Formula	Case	Theory	Remark	Result
N on O's site with added F near the interface of amorphous Al2O3 on amorphous InGaZnO4	0.2 Å into the amorphous InGaZnO4 from interface 1	HISS	one site in one model; a metastable level in HSE06; the glass itself may hold the carrier; includes a wider rearrangement of the stack; an unsure charge correction; its depth differs with its charge; the same calculation in HSE06 missed its lab check	(+5/+4) charge transition level above the a-InGaZnO₄ VBM 0.64 eV
missing O atom with N added, near the boundary of amorphous SiO₂ on amorphous InGaZnO₄	0.3 Å into the a-SiO₂ from interface 1	HISS	one site in one model; a metastable level in HSE06; the defect moves or rebonds away from this site; includes a wider rearrangement of the stack; the same calculation in HSE06 missed its lab check	(+3/+2) charge transition level above the a-InGaZnO₄ VBM 2.70 eV
O vacancy with 2 added H atoms near the amorphous HfO₂/amorphous InGaZnO₄ interface	2.0 Å into the a-InGaZnO₄ from interface 2	HISS	one site in one model; one charge is only metastable; the glass itself may hold the carrier; the passivant doesn't stay bonded at the defect; the same calculation in HSE06 missed its lab check	(+4/+3) charge transition level above the a-InGaZnO₄ VBM 4.01 eV